Simulation summary

Formula	Space group	Case	Theory	Remark	Result	measured
C18H12N2S2	P-1	-	SCC-DFTB+LJ (tight binding)	-	calculated band gap 0.77 eV	-
ordered Ga$_{0.5}$In$_{0.5}$P$_{0.5}$As$_{0.5}$	Pmm2, no. 25	at 1 GPa	B1WC	-	calculated smallest direct gap 1.193 eV	-
NbIrPb	F-43m	-	MN15-L	doubtful	hole mass (harmonic mean over directions) 0.384 m_e	-
CoV2Si2	P4/mbm	-	DFT (r2SCAN)	-	energy of formation -0.45 eV/atom	-
NbPdSi	Pnma	+1.2% biaxial strain in the (010) plane	DFT (r2SCAN)	-	longest distance from Pd to its first shell of neighbours 2.515 Å; strain normal to the (010) plane -1.480 %	-
SbNiF$_{6}$	R$\bar{3}$, no. 148	at 6 GPa	TM	-	density of states within about 0.2 eV of the Fermi level 0.279 states/eV per atom; spin polarisation near the Fermi level -72.15 %; largest spin moment on one atom 1.606 μB	-
MgGa$_{2}$SnO$_{6}$	P$\bar{3}$m1, no. 164	-	MACE-MPA-0+D3(BJ) (machine-learned potential)	-	energy of formation -2.10 eV/atom	-
Sr$_{3}$Nb$_{2}$TiO$_{9}$	P$\bar{3}$m1, no. 164	-	optB86b-vdW	doubtful: it includes the strain energy of another functional's geometry	energy of formation -3.24 eV/atom	-
Sc3RhCo2	I4/mmm	at 3 GPa	PBEsol+DMFT	-	largest lasting moment of a d shell in the paramagnet 0.252 μB; largest instantaneous moment of a d shell 1.429 μB; mass enhancement of the quasiparticles 1.427	-
Y$_{2}$Ni$_{5}$Si$_{2}$	P4/mmm, no. 123	-	DFT-PBEsol	-	elastic constant C33 184.2 GPa; elastic constant C44 71.55 GPa; Poisson's ratio (Hill average) 0.336; longitudinal speed of sound in a polycrystal 5.498 km/s; transverse speed of sound in a polycrystal 2.733 km/s; elastic Debye temperature 376.6 K	-
AlAsS$_{4}$	I$\bar{4}$, no. 82	-	SCAN+rVV10	-	volume 23.3 Å³/atom	-
Zn$_{3}$STe$_{2}$	P3m1, no. 156	+0.5% uniaxial strain along [1-100]	DFT-PBEsol	-	energy relative to the unstrained cell 0.095 meV/atom; uniaxial stress, positive in tension 0.334 GPa	-
GaLuO3	R3m	-	DFT-PBEsol	-	density 7.675 g/cm³; mean distance to the nearest neighbour 2.071 Å; lattice constant a 3.403 Å; lattice constant c 18.94 Å; mean distance from the Lu site to its 5 nearest neighbours 2.106 Å	GaLuO3 (phase not stated): density 8.8 g/cm³
In4AuSb5	R-3m	-	DFT (r2SCAN)	-	density 7.712 g/cm³; mean distance to the nearest neighbour 2.950 Å; lattice constant a 4.278 Å; lattice constant c 51.56 Å; mean distance from the Au site to its 6 nearest neighbours 2.824 Å	-
Sn$_{3}$HfS$_{3}$Se$_{5}$	P3m1, no. 156	-1% biaxial strain in the (0001) plane	rev-vdW-DF2	-	onset of strong absorption (10 per μm) 1.692 eV; reflectance at 589 nm 39.91 %; refractive index at 589 nm 4.093; extinction coefficient at 589 nm 1.143; refractive index at 193 nm 1.467; extinction coefficient at 193 nm 2.486	-
YCu$_{2}$Bi$_{2}$Te$_{2}$O$_{4}$	I4/mmm, no. 139	-	SG4	-	density of states within about 0.4 eV of the Fermi level 0.159 states/eV per atom	-